Simulation summary

compound & symmetry & system & method & remark & result & measured \\
\hline
Co & Fm-3m & (111) surface, 10.0 Å film & DFT (PBEsol) & - & DOS at E$_{F}$ 1.402 states/eV per atom; spin polarization near the Fermi level -78.24 %; largest atomic spin magnetic moment 1.728 Bohr magnetons & - \\
RuWO$_{4}$ & Cmmm, #65 & - & DFT (PBE) & - & ΔH$_{f}$ -1.50 eV per atom & - \\
β-gold monoselenide(010) surface & - & 7.5 Å thick film & DFT (PBE) & - & theoretical E$_{gap}$ 0.00 eV & bulk AuSe (α, C2/m): band gap = 0.6 eV (bulk) \\
Nb$_{5}$CN$_{4}$ & I4/m, #87 & - & DFT (PBEsol) & without LO-TO splitting & highest Γ-point phonon frequency 676 cm-1 & - \\
PtRbCsI$_{6}$ & F$\bar{4}$3m, #216 & - & mBJ & - & electron band mass 0.42 m₀ & - \\
ZnMgO$_{2}$(11$\bar{2}$0) surface & R$\bar{3}$m, #166 & 9.1 Å thick film & PBE0@PBE & - & theoretical E$_{gap}$ 3.51 eV & Mg0.5Zn0.5O (alloy): band gap = 4.5 eV (film, metastable solid solution) \\
SnZrS$_{2}$Se$_{2}$ & P2/m, #10 & - & PBE+D3(BJ) & - & bulk modulus B 36 GPa & - \\
AlB2-type titanium diboride & P6/mmm, #191 & scandium at the titanium position (Sc$_\text{Ti}$), site fraction 1/8 & r²SCAN+D3(BJ)-ATM & - & energy of substitution 0.68 eV & - \\
In$_{2}$AuSb$_{2}$(001) surface & P2/c, #13 & 5.7 Å thick film & r2SCAN meta-GGA & doubtful: it includes the strain energy of another functional's geometry & surface energy per unit area 0.27 J/m2 & - \\
SnGeSi$_{4}$ & P3m1, #156 & - & DFT (PBE) & - & mean atomic volume 23.3 Å3/atom & - \\
In$_{4}$Se$_{3}$S & P3m1, #156 & - & DFT (PBEsol) & - & theoretical largest gap near E$_{F}$ 0.271 eV; theoretical HOMO-LUMO energy gap ΔE$_{HL}$ 0.271 eV & - \\
InGaO$_{3}$(10$\bar{1}$1) surface & R$\bar{3}$, #148 & 8.6 Å thick film & MACE-MPA-0+D3(BJ) (machine-learned potential) & - & surface energy per unit area 1.84 J/m2 & - \\
Mg$_{6}$Sb$_{3}$As & R$\bar{3}$m, #166 & - & PET-OMat-S (machine-learned potential) & doubtful: the cell and its end members may not have kept one structure & formation energy referenced to the Pn$\bar{3}$m phases of Mg$_{3}$As$_{2}$ and Mg$_{3}$Sb$_{2}$ 0.770 meV per atom & - \\
zircon-type hafnium silicate & - & niobium at the hafnium position (Nb$_\text{Hf}$), site fraction 1/6 & revTPSS & - & theoretical largest gap near E$_{F}$ 3.243 eV; theoretical HOMO-LUMO energy gap ΔE$_{HL}$ 1.077 eV & undoped HfSiO4 (amorphous): band gap = 6.0 eV \\
WMoPb$_{4}$O$_{10}$ & Cm, #8 & - & DFT (PBE) & - & average distance from Mo to its 4 nearest neighbors 1.784 Å; average distance from W to its 4 nearest neighbors 1.802 Å & - \\
MnP-type palladium monosilicide(100) surface & Pnma, #62 & 5.6 Å thick film & DFT (PBE) & - & surface energy per unit area 1.45 J/m2 & - \\